crystal; space group; case; functional; ε(+/-) − Ev [eV]; Ec − ε(+/-) [eV]
RbBS3; P21/c; F on S's site, site 4e at 0.06 0.7 0.87; DFT-HSE06; 1.35; 2.12